{"formula": "CH3C(C)CHC(CH3)CH2O* dissociation to CH3C(C)CHC(CH3)CHO* + H* at the (10-11) surface of ruthenium", "xc": "rev-vdW-DF2", "remark": "not checked against measurements", "reaction energy at infinite separation of the adsorbed species [eV]": -0.79}
{"formula": "CH3CN* dissociation to CH2CN* + H* at the (110) surface of molybdenum", "xc": "RPBE//rev-vdW-DF2", "remark": "not checked against measurements", "reaction energy at infinite separation of the adsorbed species [eV]": 0.41}